hybrid DFT (HSE06) predicts that LaO₆Sr₂Ta (space group R3̄, rhombohedral) (remark: without LO-TO splitting) has an ω_max(Γ) of 787 cm-1.
hybrid DFT (HSE06) predicts that L12 CrNi₃ (remark: doubtful; without LO-TO splitting) has an ω_max(Γ) of 298 cm-1.
hybrid DFT (HSE06) predicts that Au₂CaSrZn (space group Imm2, orthorhombic) (uniaxial strain ε = +2% along [001]) (remark: without LO-TO splitting) has an ω_max(Γ) of 151 cm-1.
hybrid DFT (HSE06) gives LuNi₄Sn (space group Cmmm, orthorhombic) (remark: without LO-TO splitting) an ω_max(Γ) of 323 cm-1.